GaMe3 adsorbed on hydroxylated α-Al2O3(0001), with 5.1 terminal OH and 5.1 bridging OH per nm² (coverage 0.73 per nm², intact) was studied in r2SCAN+rVV10 (remark: not checked against measurements), where its adsorption energy (negative if bound) equals -1.00 eV.
An O atom (bonded to 2 In and 1 Ga; 2.06 Å from the defect) at an O vacancy with one H 2.0 Å away (charge -1; as H on metal; the missing O was bonded to 3 In and 1 Ga; the metals nearest to the vacant site are Ga at 1.8 Å, In at 1.8 Å, In at 2.2 Å, In at 2.4 Å and Ga at 3.8 Å) in amorphous In-Ga-Zn oxide (In:Ga:Zn = 3:2:1) was studied in r²SCAN (remark: not checked against measurements; a learned potential made the glass; it may ionize in a larger cell; metals trap two of the electrons, and in HSE06 such forms are almost never as stable as charge +1; without the cell's charged background, about 0.2 eV higher per unit of positive charge; with the core hole its sign may differ), where its initial-state O 1s binding-energy shift (relative to its element's mean in the defect-free film) equals 0.44 eV and its initial-state O 1s binding-energy shift (relative to the same atom without the defect) equals 0.32 eV.
Within CCSD(T)//ωB97X-D3(BJ), the NH$_{2}$⁻ + Ta(NH$_{2}$)$_{4}$ fragmentation channel in DEA to gaseous Ta(NH$_{2}$)$_{5}$ (remark: not checked against measurements) is found to have a thermochemical threshold energy at 0 K of 2.92 eV.
Brittle cleavage parallel to the (311) crystallographic plane of Ce1 O2 (Fm-3m, cubic) (fluorite lattice, both fracture surfaces ending in O layers, originally 0.82 Å apart) was studied in HSE06 on r2SCAN geometries (remark: not checked against measurements; the clean faces are a reconstruction, which may need heat to form), where its relaxed work of separation (both faces together, in the 1×1 cell) equals 2.51 J/m².
Within LC-ωPBE-D3(BJ)/SMD//B3LYP-D4 with no outer waters and a literature proton hydration energy, the dissociation of [Ca(H$_{3}$SiO$_{4}$)(H$_{2}$O)$_{6}$]⁺ into [Ca(H$_{2}$SiO$_{4}$)(H$_{2}$O)$_{6}$] and H⁺ in aqueous solution (ligand, in any protonation state: silicate) (remark: the same calculation in ωB97M-V/SMD missed its lab check; the method's mean absolute error on like measurements is 4.1 log units) is found to have a pKa at 25 °C of 15.4.
Mo3Al (Pm-3n) (Cr3Si-type structure, in tension along [100], other stresses relaxed) was studied in r²SCAN (remark: past the first instability in r2SCAN), where its true tensile stress (at 35% tensile strain) equals 39.4 GPa.
Al on Hf's site next to La on Zr's site in HfZrO4 (Pc) (polar orthorhombic phase, Hf and Zr in alternate (001) planes, charge -1, spin 1/2, about C1 symmetry, nucleus: Al with 5 O at 1.84 to 1.98 Å, part of the defect, 1.87 Å from the atom with the most spin) was studied in DD-PBE0 on HSE06 geometries (remark: this charge is never the stable one; the isotropic part lacks core polarization), where its isotropic ²⁷Al hyperfine coupling a equals -9.85 MHz and its axial ²⁷Al hyperfine coupling b (A∥ = a + 2b) equals 1.02 MHz.
Within r²SCAN, a S$_{\mathrm{Ge}}$ center in zinc-blende GeSi (ordered cell, neutral defect) (remark: rough, as its electronic state depends on the k-points) is found to have a displacement of S from the lattice site of 0.02 Å.
Re_3 cluster on 1L-MoTe$_{2}$ was studied in r2SCAN+rVV10 (remark: this method missed its lab check; reactions weren't searched for, so a lower one may exist), where its energy of a form that breaks surface bonds, relative to the lowest intact form equals -7.48 eV.
The band of the antisymmetric Mo-Cl stretch of Cl bonded to Mo (one mode per cell) at the reacting site before the step O-H* + (O)2MoCl3* → (O)3MoCl2* + HCl (earlier: MoCl5 binds at O-H and loses Cl as HCl, then the grafted group loses Cl as HCl to another O-H) on amorphous SiO2 with 4.1 OH per nm² (1.5 nm² cell) was studied in rev-vdW-DF2 (remark: not checked against measurements; one small patch, and a learned potential made the glass; less sure, as it couples to atoms that were held), where its infrared intensity (per cell, field normal to the surface) equals 6.6 km/mol.
The (N$_{\mathrm{O}}$ + N$_{\mathrm{O}}$) complex in cubic Sc$_{2}$O$_{3}$ (Ia-3, cubic) (charge +2, C2 symmetry, atom: one of the defect's two N, with 1 N and 3 Sc as neighbours) was studied in r²SCAN, where its on-site force constant (stiffest axis, with all other atoms held) equals 56.5 eV/Å², its on-site force constant (middle axis, with all other atoms held) equals 9.89 eV/Å² and its on-site force constant (softest axis, with all other atoms held) equals 3.75 eV/Å².
Within r2SCAN+rVV10, Ca/W co-substituted Pca2₁ Hf$_{0.5}$Zr$_{0.5}$O$_{2}$ (Ca on 3.12% of cation sites, W on 3.12% of cation sites) (zero stress, one Hf$_{15}$Zr$_{15}$CaWO$_{64}$ special quasirandom structure (SQS)) is found to have a mean Bader charge of Ca of 1.58 e, a mean Bader charge of Hf of 2.73 e, a mean Bader charge of Zr of 2.69 e, a mean Bader charge of W of 3.14 e and a mean Bader charge of O of -1.34 e.